{"compound": "amorphous InGaZnO4 (cooled at 270 K/ps)", "system": "O atom (bonded to 1 In, 1 Ga and 1 Zn at 1.80 to 2.13 Å), defect-free, quenched sample 6", "method": "r2SCAN", "remark": "such values missed their lab check; a learned potential made the glass", "C_Q(¹⁷O) [MHz]": 4.36, "quadrupolar asymmetry": 0.07}